At the r²SCAN with a full core hole level, an O atom (neighbours Zn at 2.02 Å (which has 5 O), Zn at 2.04 Å (4 O), In at 2.17 Å (6 O), In at 2.21 Å (5 O)) in amorphous 4:2:3 indium-gallium-zinc oxide (defect-free, quenched sample 3, 1 eV broadening, energy scale calibrated to ZnO's measured peak) (remark: not checked against measurements; a learned potential made the glass) shows a peak cross-section of the O K-edge absorption (1st of 4 peaks) of 1.25 Mb, a peak cross-section of the O K-edge absorption (2nd of 4 peaks) of 0.72 Mb, a peak cross-section of the O K-edge absorption (3rd of 4 peaks) of 0.60 Mb and a peak cross-section of the O K-edge absorption (4th of 4 peaks) of 0.59 Mb.
At the optB88-vdW//r²SCAN+rVV10 level, trichloro(cyclopentadienyl)hafnium adsorbed on clean W(110) surface (1.13 nm² cell) (remark: not checked against measurements; the adsorbed molecule has a nearly broken bond) shows a molecular adsorption energy (negative if bound) of -2.74 eV.
At the DD-r²SCAN level, a complex of substitutional Au and substitutional Sb in diamond cubic elemental silicon (net spin 2 μB at charge 0 and 1 μB at charge -1) (remark: the spin is unsure) shows a transition level above valence band (0/-1) of 0.77 eV and a transition level below conduction band (0/-1) of 0.38 eV.
According to ωB97X-D3(BJ), gas-phase CH$_{3}$OH activation by W(CO)$_{5}$ through oxidative addition to yield WH(CH$_{3}$O)(CO)$_{5}$ has a O-H distance (broken bond, in the product) of 2.58 Å, a O-H Mayer bond order (broken bond, in the product) of 0.00, a W-O distance (new bond in the product) of 2.03 Å, a W-O Mayer bond order (new bond in the product) of 0.79, a W-H distance (new bond in the product) of 1.77 Å and a W-H Mayer bond order (new bond in the product) of 0.69.
At the ωB97M-V//r²SCAN+rVV10 level, the reaction Hf(CH3)* + 3 F* → Hf vacancy + HfF3(CH3)(g) at a top Hf atom (originally bonded to already come out onto the surface, 6.3 Å from its site, and has 6 F) on fluorinated ($\bar{1}$11)-oriented slab of monoclinic HfO$_{2}$ with 18.3 × 10¹⁴ fluorine atoms per cm² (in a rebuilt form of the surface, 1.31 nm² cell) (remark: not checked against measurements; the surface has many rebuilt forms, and lower ones may exist; the surface is metastable, as it has a lower form) shows a desorption energy of the etch product of 2.84 eV.
At the r²SCAN + defect scattering theory level, a Pd dopant on an Al site in NiAl (nickel monoaluminide) [Pm$\bar{3}$m] (remark: not checked against measurements) shows a residual resistivity in the dilute limit of 4.52 μΩ cm per at.%.
According to ωB97M-V without VV10//ωB97X-D3(BJ), gaseous BiMe2 (name: dimethylbismuth) has a dipole moment of 0.03 D.
At the ωB97M(2)//PBE0-D3(BJ) level, the gas-phase reaction AlH2(OiPr) → AlH + iPrOH (remark: not checked against measurements) shows a reaction enthalpy at 298 K of 251.1 kJ/mol.
According to r²SCAN + T-matrix and Boltzmann transport, the P vacancy in zinc-blende indium monophosphide (charge +3, no free-carrier scattering) (remark: this method missed its lab check on dopants that give free carriers; the defect's scattering is probably a little low; a lower structure may have been missed; this charge state may not be the stable one) has a lattice thermal conductivity at 300 K (1e17 defects/cm³) of 62.7 W/(m K), a lattice thermal conductivity at 300 K (1e18 defects/cm³) of 54.0 W/(m K), a lattice thermal conductivity at 300 K (1e19 defects/cm³) of 33.7 W/(m K), a lattice thermal conductivity at 300 K (1e20 defects/cm³) of 15.6 W/(m K) and a lattice thermal conductivity at 300 K (1e21 defects/cm³) of 5.53 W/(m K).
According to PBEsol, the solute Mn on the (110) surface of Mo [Im-3m] (unreconstructed, with the step along [1-11], on the vicinal (5 4 -1) surface with terraces 11.5 Å wide, one Mn per 8.1 Å of step, with Mn in place of a top-layer Mo atom at the step's foot) has a height above the unrelaxed step edge of -2.26 Å, an offset from the unrelaxed step edge towards the lower terrace of 1.29 Å and a shortest Mn-Mo distance of 2.59 Å.
According to rev-vdW-DF2, *BHCl → *BCl + *H over Cu(111) (remark: this method missed its lab check) has an activation barrier from the adsorbed reactant of 0.36 eV.
According to LDA, ZB AlN containing 4.17% magnesium and 4.17% zirconium (cation basis) (stress-free, one quasi-random Al44Mg2Zr2N48 cell) (remark: not checked against measurements) has an energy relative to the wurtzite phase of 63.1 meV per formula unit.
According to CCSD(T)//ωB97X-D3(BJ), the gas-phase ion-pair formation e⁻ + BHMeCl → BHMe⁺ + Cl⁻ + e⁻ (remark: not checked against measurements) has a thermochemical threshold energy at 0 K of 8.78 eV.
At the r²SCAN+rVV10//rev-vdW-DF2 level, Pt(CH3)(CO) adsorbed on Pt(111) (remark: the same calculation in rev-vdW-DF2 missed its lab check) shows a formation energy (against Pt(s), CH4(g), H2O(g) and H2(g)) of 2.00 eV.
At the ωB97X-D3(BJ) level, gaseous GaCl(NMe2)⁻ (singlet, anion of: chloro(dimethylamido)gallium) shows a zero-point energy of 2.223 eV.
According to r²SCAN-D4//ωB97X-D3(BJ), the gas-phase ion-pair formation e⁻ + RhOCl2 → RhOCl⁺ + Cl⁻ + e⁻ (remark: not checked against measurements; a ground state's spin is unsure) has a thermochemical threshold energy at 0 K of 9.41 eV.